DFT results

According to r2SCAN meta-GGA, Co$_{2}$NiRuSi$_{8}$ (space group R3m) (-4.5% uniaxial strain along [11-20]) has an average volume per atom of 13 Å³/atom. At the DFT (PBEsol) level, ordered Ge$_{0.25}$Si$_{0.75}$O$_{2}$ (space group P$\bar{4}$) (+0.8% biaxial strain in the (001) plane) shows a strain perpendicular to the (001) plane of -0.392 %. At the DFT (PBEsol) level, ordered PbZr$_{0.5}$Hf$_{0.5}$O$_{3}$ (space group P4/mmm) (on the lattice of Pb2ZrTiO6) shows a directionally averaged hole effective mass (harmonic mean) of 0.428 mₑ. At the MACE-MPA-0 (machine-learned potential) level, LaO$_{6}$Sc$_{2}$Y (space group R32) shows an average volume per atom of 13 Å³/atom. At the DFT (PBEsol) level, epsilon-Cu$_{3}$Sn (space group Pmmn) (-3% uniaxial strain along [001]) shows a largest Sn–ligand distance in the first coordination shell of 2.761 Å and an average lateral strain of 1.167 %. At the r2SCAN meta-GGA level, ordered HgSe$_{0.4}$Te$_{0.6}$ (space group I$\bar{4}$m2) shows a theoretical E$_{g}$ of 0.0 eV. At the DFT (PBE) level, In3Ag5O4 (space group C2/m) (at 5 GPa) shows an average volume per atom of 17 Å³/atom. According to DFT-LDA, Bi$_{2}$Ge$_{2}$Se$_{5}$ (space group P$\bar{3}$m1) has a ΔH$_{f}$ of -0.3 eV atom⁻¹. According to DFT (PBEsol), AgCu$_{5}$Pt$_{2}$ (space group Cmmm) has a ΔH$_{f}$ of -0.1 eV atom⁻¹. At the EAM (force field) level, Co$_{4}$Fe$_{5}$Pd (space group P4/mmm) (+1% biaxial strain in the (001) plane) (remark: doubtful: it relaxed to a cell whose proportions differ from the given one's by over 8%) shows a strain energy E$_{s}$ of 0.812 meV/atom and an average in-plane stress (tensile positive) of 1.184 GPa. At the revPBE level, AuAlSSe (space group Cc) (remark: doubtful: it includes the strain energy of another functional's geometry) shows a ΔH$_{f}$ of -0.6 eV atom⁻¹. At the DFT (PBE) level, MgO$_{6}$Sc$_{2}$Si (space group P$\bar{6}$m2) shows a Debye temperature Θ$_{D}$ from the average sound velocity of 550.1 K.